Computed values

Task: estimate the SevenNet-0+D3(BJ) (machine-learned potential) result for tetragonal lithium bismuth titanium oxide LiBiTi2O6 [P4/mmm, #123] (remark: without LO-TO splitting).
Answer: highest-frequency Γ mode without LO–TO splitting 779 cm^-1

Q: What does GLLB-SC give for trigonal ordered In0.75Al0.25P0.75As0.25 [P3m1, #156] (+0.75% axial strain in the [0001] direction)?
A: The hole eff. mass (directional harmonic avg.) is 0.216 mₑ.